Computed values

## Ag (Fm-3m), free-standing 3.08 nm thick (100) film, 15 atomic layers, 300 K, current along [011]
PBEsol + non-self-consistent spin-orbit coupling on rescaled r²SCAN geometries results
remark: not checked against measurements
Sharvin conductance per unit width: 35.4 G₀/nm
conductance per unit cross-section in the ballistic limit: 0.903 ×10¹⁵ S/m²
bulk-normalized ballistic conductance per area: 0.977
bulk-normalized conductivity (CRTA, same τ as bulk): 0.940

## polar orthorhombic (Pca21) Hf<sub>0.5</sub>Zr<sub>0.5</sub>O<sub>2</sub> with Ge on 6.25% of the cation sites, (111) film with ε<sub>xx</sub> = ε<sub>yy</sub> = -2% in the film plane, one Hf<sub>15</sub>Zr<sub>15</sub>Ge<sub>2</sub>O<sub>64</sub> SQS supercell, homogeneous reversal via space group Pbcm, O atoms traversing the cation planes
r²SCAN+rVV10 results
remark: not checked against measurements
polarization reversal barrier: 131.1 meV per formula unit
end-point energy difference of the switching path (final minus initial) at fixed dopant arrangement: -9.2 meV per formula unit
spontaneous polarization P<sub>s</sub> (half the switched charge along c): 74.5 μC cm⁻²
spontaneous polarisation normal to the film surface, P<sub>s</sub>,⊥: 44.6 μC cm⁻²

## surface reaction MoO<sub>2</sub>(C<sub>2</sub>H<sub>4</sub>)F_ads → MoO<sub>2</sub>F_ads + C<sub>2</sub>H<sub>4</sub>_ads over Mo(110)
r²SCAN+rVV10//rev-vdW-DF2 results
remark: this method puts whole depositions too far uphill
reaction energy for separately adsorbed reactants and products: -0.20 eV

## mitrofanovite Pt<sub>3</sub>Te<sub>4</sub>, relaxed using the r2SCAN functional
DFT-r2SCAN results
remark: without dispersion, so weakly bound layers or chains may lie too far apart
average Fermi velocity: 7.32 ×10⁵ m/s

## hydroxylated MgO(111), with 13.1 bridging OH per nm², O atom (in C2F3O2; bonded to C, and to 3 Mg of the surface) of the adsorbed product of the step OH* + CF3COOH → O2CCF3* + H2O, coverage 1.09 per nm²
PBEsol ΔSCF on r²SCAN+rVV10 geometries results
remark: not checked against measurements; the product may have lower forms
ΔE<sub>B</sub>(O 1s) relative to C-bonded O in CF<sub>3</sub>COOH gas: -3.79 eV

## amorphous Si3N4 with 4.3 NH2 and 4.3 NH per nm², carrying the product of N-H* + Mo(NtBu)2(NMe2)2 → N-Mo(NtBu)2(NMe2)* + HNMe2, reaction Mo(NtBu)2(NMe2)* + H2 → MoH(NtBu)2* + HNMe2, 2.33 nm² periodic slab model
ωB97M-V//r²SCAN+rVV10 results
remark: not checked against measurements; its edge-sharing tetrahedra may be unusually reactive; one patch of a glass that a learned potential made; the reference surface relaxed to a lower form; the slab has a lower form
transition-state energy relative to the separated reactants: 1.38 eV
ΔE<sub>r</sub> for forming the adsorbed products from the non-interacting reactants: -0.05 eV
reaction energy between isolated reactants and isolated products: 0.57 eV
E<sub>des</sub> of the gaseous product: 0.62 eV

## CCHCHCO* → CCHCHC* + O* on Ni(111)
r²SCAN+rVV10//rev-vdW-DF2 results
remark: not checked against measurements
reaction energy for separately adsorbed reactants and products: -0.48 eV

## polar dissociation of an isolated GaOCl molecule to GaO⁺ and Cl⁻ by electron impact
r²SCAN-D4//ωB97X-D3(BJ) results
remark: not checked against measurements
0 K thermochemical limit for the reaction: 10.08 eV

## the gas-phase reaction PtCl3 → PtCl2 + Cl
a collision-limit estimate on PBE0-D3(BJ) results
remark: not checked against measurements; spin-orbit coupling is treated only roughly
log10 of the upper limit to the high-pressure-limit rate constant (s⁻¹) at 200 °C: -5.9
log10 of the upper limit to the high-pressure-limit rate constant (s⁻¹) at 300 °C: -2.2
log10 of the upper limit to the high-pressure-limit rate constant (s⁻¹) at 400 °C: 0.4

## step in which adsorbed CCCH<sub>2</sub>CH(O)O and adsorbed O react to give adsorbed CCCHCH(O)O and adsorbed OH on W(110)
harmonic transition-state theory on RPBE//rev-vdW-DF2 results
base-10 logarithm of the per-site forward rate constant in s⁻¹ at 200 °C and unit coverages: -10.3
base-10 logarithm of the per-site forward rate constant in s⁻¹ at 300 °C and unit coverages: -6.2
base-10 logarithm of the per-site forward rate constant in s⁻¹ at 400 °C and unit coverages: -3.4
lg(k<sub>rev</sub>/s⁻¹) at 300 °C, site-normalised, unit coverages: 7.3

## Cu<sub>2</sub>O(100) with 5.6 bridging OH per 100 Å² (model for the native oxide on copper), reaction [C4H9O3P]H* + HfCl4 → [C4H9O3P]HfCl3* + HCl at a full inhibitor layer of butylphosphonic acid (bound by BuPO3H2 + OH* → PC4H10O3* + H2O; 5.6 per nm²), less one molecule per cell,, 1.43 nm² periodic slab model
HSE06-D3(BJ)//r²SCAN+rVV10 results
remark: not checked against measurements; from a constrained structure, not a true saddle; the reference layer relaxed to a lower form
transition-state energy relative to the separated reactants: 1.02 eV
activation energy E<sub>a</sub> referenced to the adsorbed state: 1.62 eV

## amorphous SiO2 with 4.1 Si-CH3 per nm², recoil ejection of O from the surface, kick along the outward normal to the O atom, which has 2 O-Si bonds to the surface and lies 1.86 Å below the highest atom, 1.45 nm² cell at 0 K
DFT-r2SCAN results
remark: not checked against measurements; a learned potential made the glass
frozen-geometry removal energy E<sub>rem</sub> of neutral O: 9.09 eV

## gas-phase ion-pair process e + C<sub>2</sub>H<sub>2</sub> → CH⁺ + CH⁻ + e, parent molecule: acetylene
CCSD(T)//ωB97X-D3(BJ) results
remark: not checked against measurements
0 K thermochemical limit for the reaction: 19.17 eV

## Si, S-vacancy complex (V<sub>Si</sub>–S<sub>Si</sub>), charge +1, spin 1/2, about Cs symmetry, nucleus: Si with 4 Si at 2.35 to 2.36 Å, 3.83 Å from the atom with the most spin, mean of 2 alike
DFT-HSE06 results
remark: the isotropic part lacks core polarization
A<sub>iso</sub>(²⁹Si): -27.6 MHz
²⁹Si dipolar hyperfine coupling T (A∥ = a<sub>iso</sub> + 2T): -4.84 MHz

## underdense amorphous InGaZnO<sub>4</sub> of density 5.53 g/cm³, O atom (bonded to 2 Ga and 1 Zn; 3.86 Å from the defect) at an O vacancy holding two H (charge +2; as one H on metal and a hydroxyl; the missing O was bonded to 1 In, 1 Ga and 1 Zn; nearest metals Zn at 1.9 Å, In at 2.1 Å, Ga at 2.7 Å, Zn at 3.4 Å and Zn at 3.4 Å)
HSE06 on r²SCAN geometries results
remark: such values missed their lab check; a learned potential made the glass
C_Q(¹⁷O): 5.20 MHz

## hexagonal GeO<sub>2</sub>, vacancy–F defect pair (V<sub>Ge</sub>–F<sub>O</sub>), energetically preferred configuration in each charge state
DFT-r2SCAN results
remark: not checked against measurements
lowest principal elastic dipole moment at charge -1 and E<sub>F</sub> = E<sub>v</sub> (positive sign: defect expands the lattice): -10.2 eV
middle eigenvalue of the elastic dipole tensor, charge state -1, E<sub>F</sub> at the valence band maximum (positive for lattice expansion): -1.3 eV
P<sub>max</sub>(q = -1, E<sub>F</sub> = E<sub>VBM</sub>), largest eigenvalue of the elastic dipole tensor (positive = expansion): 2.7 eV

## CH<sub>2</sub>C(CH)O* → CHC(CH)O* + H* on Ru(10-15)
r²SCAN+rVV10//rev-vdW-DF2 results
remark: the same calculation in rev-vdW-DF2 missed its lab check
energy barrier for the surface reaction from the adsorbed initial state: 0.77 eV

## amorphous Al2O3 with 7.2 OH per nm², C atom (bonded to H and 2 C) of intact adsorbed acetylacetone (enol), coverage 0.90 per nm²
PBEsol ΔSCF on r²SCAN+rVV10 geometries results
remark: not checked against measurements; one small patch, and a learned potential made the glass; the surface is metastable, as it has a lower form
C 1s core-level shift with respect to the C bound to H and 2 C atoms in gaseous Hacac: 0.19 eV

## gas-phase reaction BiPh3 → BiPh2 + Ph
PBE0-D3(BJ) results
Bi-C bond distance to the departing ligand in the reactant complex: 2.240 Å
overall Wiberg-Mayer bond order between the leaving ligand and the rest of the complex: 0.90
reciprocal of the compliance constant of the bond that breaks: 192 N/m
Bader charge of the leaving ligand in the reactant: -0.34 e
electronic dissociation energy with fragments kept at their geometries in the reactant: 279 kJ/mol

## gas-phase reaction Ta(NEt)H3 → Ta(NEt)H2 + H
PBE0-D3(BJ) results
Ta-H bond distance to the departing ligand in the reactant complex: 1.781 Å
overall Wiberg-Mayer bond order between the leaving ligand and the rest of the complex: 0.87
reciprocal of the compliance constant of the bond that breaks: 194 N/m
Bader charge of the leaving ligand in the reactant: -0.51 e
electronic dissociation energy with fragments kept at their geometries in the reactant: 341 kJ/mol

## two-atom system of uncharged P and As in free space, lowest state identified, spin-unrestricted SCF
scalar-relativistic r²SCAN results
number of spin-up minus spin-down electrons with the atoms 1.1 Å apart: 0.00
number of spin-up minus spin-down electrons with the atoms 1.2 Å apart: 0.00
number of spin-up minus spin-down electrons with the atoms 1.3 Å apart: 0.00
number of spin-up minus spin-down electrons with the atoms 1.4 Å apart: 0.00
number of spin-up minus spin-down electrons with the atoms 1.5 Å apart: 0.00
number of spin-up minus spin-down electrons with the atoms 1.6 Å apart: 0.00

## gas-phase oxidative addition Ir(acac)(cod) + NH3 → IrH(acac)(NH2)(cod), acac: acetylacetonate, cod: 1,5-cyclooctadiene
ωB97X-D3(BJ) results
Ir Hirshfeld charge (first reactant): 0.20 e
reacting N-H bond distance in reactant 2: 1.01 Å
N–H Mayer bond order in the second reactant (reacting bond): 1.00
Hirshfeld charge on N in the second reactant: -0.33 e

## amorphous indium gallium zinc oxide with an atomic ratio of In:Ga:Zn = 4:2:3, O atom (neighbours Ga at 1.83 Å (which has 4 O), Zn at 1.96 Å (4 O), In at 2.10 Å (5 O)), pristine, quenched model 6
r²SCAN ΔSCF results
remark: not checked against measurements; a learned potential made the glass
ΔBE(O 1s) relative to the O mean in the defect-free film: 0.18 eV

## Al<sub>3</sub>Sc (No. 221), ideal stoichiometry
r²SCAN + transition-state theory with r²SCAN vibrations results
remark: this method missed its lab check on diffusion in compounds; a lower path may exist
diffusion activation energy Q of Sc for net transport, not tracer diffusion, at 300 °C: 4.14 eV
log10 of the mass-transport (non-tracer) diffusion coefficient of Sc in cm²/s at 100 °C: -55.2
log10 of the mass-transport (non-tracer) diffusion coefficient of Sc in cm²/s at 300 °C: -35.7
log10 of the mass-transport (non-tracer) diffusion coefficient of Sc in cm²/s at 400 °C: -30.2
pre-exponential factor of the net-transport (not tracer) diffusion coefficient of Sc: 6 cm²/s
activation volume for net-transport (non-tracer) diffusion of Sc: 1.42 atomic volumes

## reaction Hf(N(CH<sub>3</sub>)<sub>2</sub>)(NH)* → Hf(NH)* + N(CH<sub>3</sub>)<sub>2</sub>* on Hf/N-terminated HfN(100)
harmonic transition-state theory on RPBE//rev-vdW-DF2 results
remark: the program warned about an electronic state
decadic logarithm of the forward rate coefficient in s⁻¹ at 200 °C: -0.8
decadic logarithm of the forward rate coefficient in s⁻¹ at 300 °C: 1.6
decadic logarithm of the forward rate coefficient in s⁻¹ at 400 °C: 3.3
lg(k<sub>rev</sub>/s⁻¹) at 300 °C, site-normalised, unit coverages: 6.7

## Cl2 adsorbed on a free monolayer of MoS2, coverage 0.72 per nm², intact
r²SCAN+rVV10 results
Q<sub>Bader</sub>(adsorbate), net: -0.09 e
ΔE<sub>vac</sub> on adsorption: 0.27 eV

## dissociative electron capture by ZrS to give Zr + S⁻ in the gas phase
r²SCAN-D4//ωB97X-D3(BJ) results
remark: not checked against measurements; a ground state's spin is unsure; an atom's spin-orbit lowering may be too small
0 K thermochemical limit for the reaction: 3.73 eV

## diamond (C), substitutional Ce dopant, charge state q = 0
r²SCAN + T-matrix and Boltzmann transport results
remark: this method missed its lab check; rough, as it's largely extrapolated to long waves
lattice thermal conductivity κ<sub>L</sub> (300 K, 1e21 defects/cm³): 73.4 W m-1 K-1

## dissociation of cyclo[CH(SiI)CHCHCHCH]* into cyclo[CH(Si)CHCHCHCH]* and I* on the Si-terminated (112) surface of tetragonal MoSi<sub>2</sub>
harmonic transition-state theory on optB88-vdW//rev-vdW-DF2 results
remark: the same calculation in rev-vdW-DF2 missed its lab check on barriers; close to its periodic image, so may depend on the cell's size; the saddle is mainly another motion than the bond's breaking
decadic logarithm of the forward rate coefficient in s⁻¹ at 200 °C: 7.4
decadic logarithm of the forward rate coefficient in s⁻¹ at 300 °C: 8.5
decadic logarithm of the forward rate coefficient in s⁻¹ at 400 °C: 9.3
lg(k<sub>rev</sub>/s⁻¹) at 300 °C, site-normalised, unit coverages: 8.4

## surface reaction RhF<sub>4</sub>* → RhF<sub>3</sub>* + F* on the Si-terminated MnP-type RhSi(011) surface (axes b < a < c)
optB88-vdW//rev-vdW-DF2 results
remark: this method puts whole depositions too far uphill
reaction energy for separately adsorbed reactants and products: -1.05 eV

## an isolated pair of neutral Sc and Co atoms, lowest electronic state found, relative to the separate atoms
scalar-relativistic PBE0 results
remark: not checked against measurements
E<sub>int</sub> at R = 0.2 Å: 10563.0 eV
E<sub>int</sub> at R = 0.25 Å: 6485.1 eV
E<sub>int</sub> at R = 0.3 Å: 4152.0 eV
E<sub>int</sub> at R = 0.35 Å: 2786.1 eV
E<sub>int</sub> at R = 0.4 Å: 1957.9 eV
E<sub>int</sub> at R = 0.45 Å: 1428.5 eV

## amorphous indium gallium zinc oxide with an atomic ratio of In:Ga:Zn = 3:1:1, In atom (neighbours O at 2.04, 2.19, 2.20 and 2.26 Å; nearest metal Ga at 3.02 Å; 2.04 Å from the defect) at an O vacancy (charge +1; the missing O was bonded to 2 In and 1 Ga; nearest metals Ga at 1.8 Å, In at 2.0 Å, In at 2.9 Å, In at 3.3 Å and Zn at 3.3 Å)
LAK on r²SCAN geometries results
remark: a learned potential made the glass; this form is never the stable one in HSE06
s-orbital spin population in the atom's PAW sphere: 0.069 electrons
atomic p spin population (PAW sphere): 0.050 electrons
d-projected spin population within the atomic PAW sphere: 0.009 electrons